r2SCAN on HSE06 geometries predicts that the Co interstitial in baddeleyite-type hafnium dioxide (charge +2, spin 1/2, about Ci symmetry, nucleus: Hf with 7 O at 2.02 to 2.27 Å, 3.29 Å from the atom with the most spin, mean of 2 alike) has a local spin population from Voronoi analysis of 0.000 electrons.

ωB97M-V/C-PCM//B3LYP-D4 gives Ge–Si oxidation by HO2⁻(aq) in SiGe modeled as the Ge(SiH3)2(OH)-SiH3 cluster (3 further explicit waters, etchant at 1 mol/L, multistep oxidation) (remark: this method missed its lab check; the change with temperature is unreliable; ωB97M-V's barriers for Ge and SiGe are far above those from measured etch rates) a log₁₀(k_TST/s⁻¹) per bond (80 °C, [etchant] = 1 M) of 6.8.

HSE06 on r2SCAN geometries predicts that a Zn atom (neighbours O at 1.96, 1.99 and 2.01 Å; H at 1.75 Å; nearest metal Zn at 3.23 Å; 1.75 Å from the defect) at an O vacancy holding one H (charge +1; as H on metal; the missing O was bonded to 1 In, 1 Ga and 2 Zn; nearest metals Zn at 1.9 Å, In at 2.0 Å, Ga at 2.9 Å, Zn at 3.5 Å and Zn at 3.6 Å) in In-Ga-Zn oxide (amorphous, 5:1:6 metal atomic ratio) (remark: such values missed their lab check; a learned potential made the glass; includes a lasting rearrangement of the glass) has a C_Q(⁶⁷Zn) of -21.3 MHz and an EFG asymmetry parameter η of 0.64.

DFT (PBEsol) predicts that lead as a solute on the (100) face of copper (Cu) in Fm-3m, cubic (unreconstructed, with the step along [011], on the vicinal (9 -1 1) surface with terraces 11.4 Å wide, one Pb per 7.6 Å of step, with Pb in place of a step-edge Cu atom) has a Δz above the unrelaxed step-edge atoms of 0.53 Å, an in-plane offset Δx from the unrelaxed step edge in the step-down direction of 0.15 Å and a minimum Pb-Cu distance of 2.65 Å.

HSE06+rVV10 on r2SCAN+rVV10 geometries predicts that Fe single atom on free-standing 1H-phase MoS2 monolayer with one Re dopant occupying one Mo site (where it lands, in a periodic sheet of 81 atoms) has a top filled electronic level, measured from the vacuum level on the side where the atom sits of -5.07 eV and a lowest unoccupied eigenvalue aligned to the electrostatic vacuum potential on the atom's side of -4.06 eV.

ωB97M-V//ωB97X-D3(BJ) predicts that gaseous Zr(iPr)(OMe)3 (name: isopropyltrimethoxozirconium) has a C 2p weight in the hole orbital created by vertical ionization of 58 %, a Zr 4d weight in the hole orbital created by vertical ionization of 15 %, a H 1s weight in the hole orbital created by vertical ionization of 15 % and a r_rms of the orbital vacated on vertical ionisation of 1.7 Å.

scalar-relativistic CCSD(T) predicts that the isolated neutral Sc–W diatomic system (lowest electronic state found, classical scattering by the repulsive part of the potential, by centre-of-mass energy) (remark: not checked against measurements; less sure, as one determinant describes the pair poorly) has a cross section for momentum transfer at an energy of 100 eV of 4.06 Å², a cross section for momentum transfer at an energy of 300 eV of 2.61 Å², a cross section for momentum transfer at an energy of 1000 eV of 1.47 Å² and a cross section for momentum transfer at an energy of 3000 eV of 0.779 Å².

harmonic transition-state theory on optB88-vdW//rev-vdW-DF2 predicts that the elementary step cyclo[C(CC)CCH(O)CHCHCH]* + O* -> cyclo[C(CC)CCH(O)CCHCH]* + OH* on the Mo(111) surface (remark: the same calculation in rev-vdW-DF2 missed its lab check on barriers) has a log10 of the forward rate coefficient in s⁻¹ per surface site at 200 °C, for unit coverages of the reactants of -5.7, a log10 of the forward rate coefficient in s⁻¹ per surface site at 300 °C, for unit coverages of the reactants of -2.5, a log10 of the forward rate coefficient in s⁻¹ per surface site at 400 °C, for unit coverages of the reactants of -0.2 and a log10 of the reverse rate constant in s⁻¹ at 300 °C, per site at unit coverages of 5.5.